DFT results

r2SCAN+rVV10 predicts that Co(111) (Fm-3m) on an Ag(111) (Fm-3m) substrate has a separation work of 2.76 J/m², a shortest interatomic distance across the interface of 2.52 Å and a contact potential difference (CPD) of 0.629 eV.
r2SCAN+rVV10 predicts that P4/nmm BiOF(001) on F-43m CdS(100) has a separation work of 0.436 J/m², a shortest interatomic distance across the interface of 2.38 Å and an interface dipole Δ of -0.511 eV.
r2SCAN+rVV10 predicts that TcP3(100) (Pnma) on a MgRh2O4(111) (Fd-3m) substrate has a separation work of 1.62 J/m², a shortest interatomic distance across the interface of 2.18 Å and an interface dipole Δ of 1.14 eV.
r2SCAN+rVV10 gives Bi2MgO6(100) (P4_2/mnm) on a HfZrO4(001) (P2_1) [ferroelectric hafnia (100)] substrate a separation work of 1.84 J/m², a shortest interatomic distance across the interface of 2.10 Å and an interface dipole Δ of -1.59 eV.
r2SCAN+rVV10 gives P63/mmc MoTe2(0001) on P42/mnm SnO2(100) a separation work of 0.422 J/m², a shortest interatomic distance across the interface of 3.06 Å and an interface dipole Δ of -1.17 eV.
DFT (r2SCAN) gives PdPt2Sc4 (R-3m, no. 166) a formation enthalpy of -1.08 eV/atom.
r2SCAN+rVV10 predicts that InSb(100) (F-43m) on a RuSi(100) (P2_13) substrate, coincidence cell 2 has a separation work of 2.24 J/m², a shortest interatomic distance across the interface of 2.63 Å and an interface dipole Δ of -0.796 eV.
DFT (r2SCAN) predicts that BeZnGe2As4 (I-4) has a calculated density of 5.11 g/cc and a cohesive energy (E_coh) of 3.29 eV/atom.
DFT (r2SCAN) predicts that Al/AlAs(110) has an energy per unit interface area of 1.11 J/m².
r2SCAN+rVV10 with HSE06 band edges gives Rb2PtS2(011) (Immm)/La2O3(01-11) (P-3m1), coincidence cell 2 a valence band step from La2O3 to Rb2PtS2 of 1.97 eV and a conduction band step from La2O3 to Rb2PtS2 of -0.894 eV.
r2SCAN+rVV10 gives PbS(100) (Fm-3m) on a SrZrO3(100) (Pm-3m) substrate a separation work of 1.25 J/m², a shortest interatomic distance across the interface of 2.71 Å and an interface dipole Δ of 0.580 eV.
r2SCAN+rVV10 predicts that Cu(001) on SnO2(110) (rutile structure) (remark: this method failed a lab check: a work of adhesion's change between two substrates) has an ideal work of separation (W_sep) of 1.78 J/m², a W_ad (capped at 2γ_metal) of 1.78 J/m² and a Young contact angle θ_Y of 96.7 deg.